r2SCAN run on PtRh5Se8 in F-43m (remark: elastically unstable) finished: calculated density = 8.06 g/cc
r2SCAN run on La3Mg7Pt4 in C2/m finished: real part ε_1 of the complex permittivity for 633 nm light = -9.4, imaginary part of the relative permittivity at 633 nm = 15